formula	case	method	remark	initial-state In 1s binding-energy shift (relative to its element's mean in the defect-free film) [eV]	initial-state In 1s binding-energy shift (relative to the same atom without the defect) [eV]
a-InGaO (In:Ga = 1:2)	In atom (bonded to 6 O; 3.27 Å from the defect) at interstitial H (charge +1; as a hydroxyl; nearest metals Ga at 2.4 Å, Ga at 2.5 Å, In at 2.6 Å, Ga at 2.9 Å and In at 3.3 Å)	r²SCAN	not checked against measurements; a learned potential made the glass; includes a lasting rearrangement of the glass; without the cell's charged background, about 0.2 eV higher per unit of positive charge; with the core hole its sign may differ	-0.27	-0.02
amorphous In₂O₃	In atom (bonded to 6 O; 3.63 Å from the defect) at an O vacancy with one H 2.5 Å away (charge -1; as H on metal; the missing O was bonded to 3 In; the metals nearest to the vacant site are In at 1.7 Å, In at 2.0 Å, In at 2.5 Å, In at 3.3 Å and In at 4.0 Å)	r²SCAN	not checked against measurements; a learned potential made the glass; it may ionize in a larger cell; metals trap two of the electrons, and in HSE06 such forms are almost never as stable as charge +1; without the cell's charged background, about 0.2 eV higher per unit of positive charge; with the core hole its sign may differ	-0.33	-0.14
amorphous oxide with a metal composition of In:Ga:Zn = 4:1:1	In atom (bonded to 5 O; to 6 O without the defect; 2.00 Å from the defect) at an O vacancy (charge +2; the missing O was bonded to 4 In; nearest metals In at 2.0 Å, In at 2.6 Å, In at 2.6 Å, In at 2.7 Å and In at 3.6 Å)	r²SCAN	not checked against measurements; a learned potential made the glass; includes a lasting rearrangement of the glass; without the cell's charged background, about 0.2 eV higher per unit of positive charge; with the core hole its sign may differ	0.17	-0.19
amorphous In-Ga-Zn oxide (In:Ga:Zn = 5:1:6)	In atom (bonded to 4 O; to 5 O without the defect; 2.32 Å from the defect) at an O vacancy with one H 2.7 Å away (charge -1; as H on metal; the missing O was bonded to 1 In, 1 Ga and 1 Zn; the metals nearest to the vacant site are Ga at 1.6 Å, Zn at 1.7 Å, In at 2.3 Å, Zn at 3.2 Å and Zn at 3.7 Å)	r²SCAN	not checked against measurements; a learned potential made the glass; it may ionize in a larger cell; metals trap two of the electrons, and in HSE06 such forms are almost never as stable as charge +1; without the cell's charged background, about 0.2 eV higher per unit of positive charge; with the core hole its sign may differ	0.01	0.27
amorphous oxide with a metal composition of In:Ga:Zn = 2:2:1	In atom (bonded to 6 O; to 5 O without the defect; 3.56 Å from the defect) at interstitial H (charge -1; as a hydroxyl; nearest metals In at 2.6 Å, Ga at 2.7 Å, In at 2.8 Å, Ga at 2.8 Å and In at 2.8 Å)	r²SCAN	not checked against measurements; a learned potential made the glass; metals trap two of the electrons, and in HSE06 such forms are almost never as stable as charge +1; includes a lasting rearrangement of the glass; without the cell's charged background, about 0.2 eV higher per unit of positive charge; with the core hole its sign may differ	-0.19	-0.14
a-InGaO (In:Ga = 3:1)	In atom (bonded to 6 O; 2.20 Å from the defect) at an O vacancy (charge +2; the missing O was bonded to 3 In and 1 Ga; nearest metals In at 2.1 Å, In at 2.2 Å, In at 2.6 Å, Ga at 2.6 Å and In at 3.6 Å)	r²SCAN	not checked against measurements; a learned potential made the glass; without the cell's charged background, about 0.2 eV higher per unit of positive charge; with the core hole its sign may differ	-0.41	-0.11
amorphous oxide with a metal composition of In:Ga:Zn = 3:2:1	In atom (bonded to 6 O; 3.00 Å from the defect) at interstitial H (charge -1; as H on metal; nearest metals Zn at 1.8 Å, In at 1.9 Å, Ga at 2.6 Å, Ga at 3.0 Å and In at 3.0 Å)	r²SCAN	not checked against measurements; a learned potential made the glass; usually not the lowest form at this charge; without the cell's charged background, about 0.2 eV higher per unit of positive charge; with the core hole its sign may differ	-0.49	-0.04
amorphous oxide with a metal composition of In:Ga:Zn = 1:1:4	In atom (neighbours O at 2.11, 2.12, 2.14, 2.18 and 2.24 Å; nearest metal Zn at 3.13 Å; 2.67 Å from the defect) at interstitial H (charge +1; as a hydroxyl; nearest metals Zn at 2.4 Å, Zn at 2.4 Å, Zn at 2.4 Å, Zn at 2.6 Å and In at 2.7 Å)	r²SCAN	not checked against measurements; a learned potential made the glass; includes a lasting rearrangement of the glass; without the cell's charged background, about 0.2 eV higher per unit of positive charge; with the core hole its sign may differ	0.26	0.18
a-InGaO (In:Ga = 1:5)	In atom (with a share of the trapped electrons; neighbours O at 2.12, 2.17, 2.29 and 2.48 Å; nearest metal Ga at 2.58 Å; 2.09 Å from the defect) at an O vacancy holding one H (charge -1; as H on metal; the missing O was bonded to 1 In and 2 Ga; nearest metals Ga at 1.8 Å, In at 2.1 Å, Ga at 2.1 Å, Ga at 3.4 Å and Ga at 3.6 Å)	r²SCAN	not checked against measurements; a learned potential made the glass; metals trap two of the electrons, and in HSE06 such forms are almost never as stable as charge +1; without the cell's charged background, about 0.2 eV higher per unit of positive charge; with the core hole its sign may differ	-0.37	-0.24
a-InZnO (In:Zn = 5:1)	In atom (bonded to 5 O; 3.15 Å from the defect) at an O vacancy with one H 3.7 Å away (charge -1; as H on metal; the missing O was bonded to 3 In; the metals nearest to the vacant site are In at 1.9 Å, In at 2.0 Å, In at 2.4 Å, In at 2.7 Å and Zn at 4.0 Å)	r²SCAN	not checked against measurements; a learned potential made the glass; the structure isn't a minimum in HSE06; it may ionize in a larger cell; metals trap two of the electrons, and in HSE06 such forms are almost never as stable as charge +1; without the cell's charged background, about 0.2 eV higher per unit of positive charge; with the core hole its sign may differ	-0.06	0.03
amorphous In-Ga-Zn oxide (In:Ga:Zn = 1:4:1)	In atom (bonded to 6 O; 3.61 Å from the defect) at an O vacancy (charge +2; the missing O was bonded to 3 Ga; nearest metals Ga at 1.6 Å, Ga at 2.3 Å, Ga at 3.0 Å, Ga at 3.2 Å and Ga at 3.3 Å)	r²SCAN	not checked against measurements; a learned potential made the glass; includes a lasting rearrangement of the glass; without the cell's charged background, about 0.2 eV higher per unit of positive charge; with the core hole its sign may differ	0.28	0.23
amorphous In-Ga oxide (In:Ga = 1:1)	In atom (bonded to 6 O; 3.02 Å from the defect) at an O vacancy holding one H (charge -1; as H on metal; the missing O was bonded to 3 In and 1 Ga; nearest metals Ga at 1.5 Å, In at 2.4 Å, In at 2.4 Å, In at 2.5 Å and Ga at 3.6 Å)	r²SCAN	not checked against measurements; a learned potential made the glass; it may ionize in a larger cell; metals trap two of the electrons, and in HSE06 such forms are almost never as stable as charge +1; without the cell's charged background, about 0.2 eV higher per unit of positive charge; with the core hole its sign may differ	-0.12	0.06
a-InZnO (In:Zn = 1:2)	In atom (bonded to 6 O; 2.81 Å from the defect) at interstitial H (charge -1; as H on metal; nearest metals Zn at 1.7 Å, Zn at 2.0 Å, In at 2.0 Å, In at 2.8 Å and Zn at 3.3 Å)	r²SCAN	not checked against measurements; a learned potential made the glass; it may ionize in a larger cell; usually not the lowest form at this charge; without the cell's charged background, about 0.2 eV higher per unit of positive charge; with the core hole its sign may differ	-0.19	-0.06
amorphous oxide with a metal composition of In:Ga:Zn = 1:2:1	In atom (bonded to 6 O; 2.25 Å from the defect) at an O vacancy with one H 3.9 Å away (charge -1; as H on metal; the missing O was bonded to 1 In, 2 Ga and 1 Zn; the metals nearest to the vacant site are Ga at 1.8 Å, In at 2.0 Å, In at 2.2 Å, Zn at 2.5 Å and In at 3.2 Å)	r²SCAN	not checked against measurements; a learned potential made the glass; the structure isn't a minimum in HSE06; metals trap two of the electrons, and in HSE06 such forms are almost never as stable as charge +1; without the cell's charged background, about 0.2 eV higher per unit of positive charge; with the core hole its sign may differ	-0.12	0.28
amorphous oxide with a metal composition of In:Ga:Zn = 3:1:1	In atom (bonded to 5 O; to 6 O without the defect; 2.04 Å from the defect) at an O vacancy (charge 0; the missing O was bonded to 2 In, 1 Ga and 1 Zn; nearest metals Ga at 1.4 Å, In at 2.0 Å, In at 2.2 Å, Zn at 2.6 Å and Ga at 3.2 Å)	r²SCAN	not checked against measurements; a learned potential made the glass; it may ionize in a larger cell; with the core hole its sign may differ	-0.02	0.40
amorphous oxide with a metal composition of In:Ga:Zn = 1:1:2	In atom (bonded to 5 O; 2.73 Å from the defect) at an O vacancy (charge +2; the missing O was bonded to 1 In and 2 Zn; nearest metals Zn at 2.0 Å, Zn at 2.4 Å, In at 2.7 Å, Ga at 3.1 Å and Ga at 3.5 Å)	r²SCAN	not checked against measurements; a learned potential made the glass; without the cell's charged background, about 0.2 eV higher per unit of positive charge; with the core hole its sign may differ	0.37	0.28
amorphous oxide with a metal composition of In:Ga:Zn = 2:1:2	In atom (with a share of the trapped electrons; neighbours O at 2.06, 2.22, 2.22 and 2.25 Å; nearest metal In at 2.84 Å; 2.06 Å from the defect) at an O vacancy with one H 2.9 Å away (charge -1; as H on metal; the missing O was bonded to 2 Ga and 1 Zn; the metals nearest to the vacant site are In at 2.1 Å, In at 2.1 Å, Zn at 2.2 Å, Zn at 3.3 Å and Ga at 3.4 Å)	r²SCAN	not checked against measurements; a learned potential made the glass; it may ionize in a larger cell; metals trap two of the electrons, and in HSE06 such forms are almost never as stable as charge +1; includes a lasting rearrangement of the glass; without the cell's charged background, about 0.2 eV higher per unit of positive charge; with the core hole its sign may differ	0.25	0.40
a-InZnO (In:Zn = 2:1)	In atom (bonded to 5 O; 3.77 Å from the defect) at an O vacancy (charge 0; the missing O was bonded to 3 In; nearest metals In at 1.7 Å, In at 2.1 Å, In at 3.4 Å, In at 3.6 Å and In at 3.8 Å)	r²SCAN	not checked against measurements; a learned potential made the glass; it may ionize in a larger cell; with the core hole its sign may differ	0.09	-0.09
a-InZnO (In:Zn = 1:1)	In atom (bonded to 6 O; 3.69 Å from the defect) at interstitial H (charge -1; as a hydroxyl; nearest metals In at 2.6 Å, In at 2.7 Å, In at 3.2 Å, In at 3.2 Å and In at 3.4 Å)	r²SCAN	not checked against measurements; a learned potential made the glass; it may ionize in a larger cell; metals trap two of the electrons, and in HSE06 such forms are almost never as stable as charge +1; without the cell's charged background, about 0.2 eV higher per unit of positive charge; with the core hole its sign may differ	-0.12	-0.25
a-InGaO (In:Ga = 2:1)	In atom (bonded to 5 O; 3.99 Å from the defect) at interstitial H (charge +1; as a hydroxyl; nearest metals In at 2.3 Å, Ga at 2.4 Å, Ga at 2.7 Å, In at 3.0 Å and In at 3.2 Å)	r²SCAN	not checked against measurements; a learned potential made the glass; without the cell's charged background, about 0.2 eV higher per unit of positive charge; with the core hole its sign may differ	0.06	0.01
amorphous oxide with a metal composition of In:Ga:Zn = 2:3:1	In atom (bonded to 5 O; 3.14 Å from the defect) at an O vacancy (charge 0; the missing O was bonded to 1 In and 2 Ga; nearest metals Ga at 1.6 Å, In at 1.7 Å, Ga at 2.2 Å, Zn at 2.9 Å and In at 3.1 Å)	r²SCAN	not checked against measurements; a learned potential made the glass; with the core hole its sign may differ	0.38	0.10
a-InZnO (In:Zn = 1:3)	In atom (bonded to 6 O; 3.87 Å from the defect) at interstitial H (charge -1; as a hydroxyl; nearest metals Zn at 2.5 Å, Zn at 2.6 Å, Zn at 2.7 Å, Zn at 2.7 Å and Zn at 2.8 Å)	r²SCAN	not checked against measurements; a learned potential made the glass; it may ionize in a larger cell; metals trap two of the electrons, and in HSE06 such forms are almost never as stable as charge +1; includes a lasting rearrangement of the glass; without the cell's charged background, about 0.2 eV higher per unit of positive charge; with the core hole its sign may differ	-0.66	0.04
reduced-density amorphous InGaZnO₄ (ρ = 4.75 g cm⁻³)	In atom (bonded to 5 O; 3.36 Å from the defect) at an O vacancy (charge +2; the missing O was bonded to 2 Ga and 2 Zn; nearest metals Ga at 1.7 Å, Zn at 2.1 Å, Ga at 2.5 Å, Zn at 2.7 Å and Ga at 3.1 Å)	r²SCAN	not checked against measurements; a learned potential made the glass; includes a lasting rearrangement of the glass; without the cell's charged background, about 0.2 eV higher per unit of positive charge; with the core hole its sign may differ	0.47	0.09
amorphous oxide with a metal composition of In:Ga:Zn = 10:1:1	In atom (bonded to 6 O; 3.82 Å from the defect) at an O vacancy holding one H (charge +1; as H on metal; the missing O was bonded to 1 In, 1 Ga and 1 Zn; nearest metals Ga at 1.8 Å, Zn at 2.0 Å, In at 2.2 Å, In at 3.3 Å and In at 3.7 Å)	r²SCAN	not checked against measurements; a learned potential made the glass; the structure isn't a minimum in HSE06; without the cell's charged background, about 0.2 eV higher per unit of positive charge; with the core hole its sign may differ	0.76	0.05